Compound; Case; Functional; Remark; ¹⁷O quadrupole coupling C_Q (eQV_zz/h) [MHz]
low-density a-InGaZnO₄ (ρ = 5.24 g/cm³); "O atom (bonded to 1 In and 2 Ga; 3.81 Å from the defect) at interstitial H (charge -1; as a hydroxyl; nearest metals Zn at 2.7 Å, In at 2.7 Å, Ga at 3.0 Å, Ga at 3.1 Å and In at 3.2 Å)"; LAK on r2SCAN geometries; "such values missed their lab check; a learned potential made the glass; metals trap two of the electrons, and in HSE06 such forms are almost never as stable as charge +1; includes a lasting rearrangement of the glass"; 5.31